DFT results

We ran PBEsol on FeIr₂Zn [R-3m, no. 166] (spins up-up-down-down) and found that its average nearest-neighbor distance ⟨d_NN⟩ is 2.589 angstrom.

We ran r2SCAN on Ni₉BiSb₂O₃ [P-3m1, no. 164] (+2.4% shear strain between [0001] and [1-100]) and found that its average nearest-neighbor distance ⟨d_NN⟩ is 2.138 angstrom, its minimum first-shell distance around Sb is 2.743 angstrom and its first-shell Sb bond distance (max.) is 2.833 angstrom.

We ran HSE06+D3 on Ga4Al4Te3SeS4 [P3m1] (-4.5% uniaxial strain along [11-20], other dimensions held) and found that its average nearest-neighbor distance ⟨d_NN⟩ is 2.406 angstrom, its minimum first-shell distance around Te is 2.571 angstrom and its first-shell Te bond distance (max.) is 2.597 angstrom.

We ran r²SCAN+rVV10 on HfSTe [P-6m2, no. 187] (on the lattice of ReSTe) and found that its average nearest-neighbor distance ⟨d_NN⟩ is 2.683 angstrom and its average Hf-site bond length (6 nearest neighbors) is 2.683 angstrom.

When Ga₂Al₂N₃P [R3m, no. 160] (+1% biaxial strain in the (0001) plane, other dimensions held) is calculated with r2SCAN, the average nearest-neighbor distance ⟨d_NN⟩ is 1.988 angstrom, the minimum first-shell distance around N is 1.896 angstrom and the first-shell N bond distance (max.) is 2.011 angstrom.

When InAl₄As₄Sb [I-4m2, no. 119] (+2.4% biaxial strain in the (001) plane, other dimensions held) is calculated with HSE06, the average nearest-neighbor distance ⟨d_NN⟩ is 2.550 angstrom, the minimum first-shell distance around In is 2.656 angstrom and the first-shell In bond distance (max.) is 2.656 angstrom.

When Ti₂CuAl [P2₁/m, no. 11] (+2.4% uniaxial strain along [100], other dimensions held) is calculated with r2SCAN, the average nearest-neighbor distance ⟨d_NN⟩ is 2.640 angstrom, the minimum first-shell distance around Cu is 2.522 angstrom and the first-shell Cu bond distance (max.) is 3.132 angstrom.

When TlRbLa₂O₄ [P-6m2, no. 187] (on the lattice of CsRbLa2O4) is calculated with PBEsol, the average nearest-neighbor distance ⟨d_NN⟩ is 2.593 angstrom and the average Tl-site bond length (6 nearest neighbors) is 3.013 angstrom.